r2SCAN+rVV10 predicts that the etch step (*N)3Si(NH2) + HF(g) → (*N)3SiF + NH3(g) (HF replacing NH2, with a neighbouring group of the surface as the proton's relay) on a-Si₃N₄ with 4.3 NH₂/nm² and 4.3 NH/nm² (at the Si atom initially coordinated to four N atoms at 1.73, 1.73, 1.79 and 1.79 Å, breaking the 1.73 Å bond, 1.16 nm² supercell) (remark: this method missed its lab check on barriers; a higher saddle may lie on the way; its edge-sharing tetrahedra may be unusually reactive; one patch of a glass that a learned potential made; one site of one small amorphous model; the surface is metastable, as it has a lower form) has an E_act (adsorbed reactants → TS) of 1.20 eV, a barrier height relative to the separated reactants of 0.18 eV and an energy barrier for the back reaction from the adsorbed product complex of 1.59 eV.
PBEsol on HSE06 geometries predicts that a defect pair of Ti substituting for Hf and a H interstitial defect (Ti_Hf–Hᵢ) in zircon-type HfSiO₄ (charge 0, spin 1/2, about C1 symmetry, nucleus: O with 1 Si at 1.61 Å, 1 Ti at 2.09 Å and 1 Hf at 2.21 Å, 2.09 Å from the atom with the most spin) has a ¹⁷O Fermi contact term of 6.62 MHz, an anisotropic part b of the ¹⁷O hyperfine interaction (A∥ = a_iso + 2b) of -2.37 MHz, a ¹⁷O nuclear quadrupole coupling e²Qq/h of 2.83 MHz and a spin-up minus spin-down electron count in the atom's Voronoi cell of 0.024 electrons.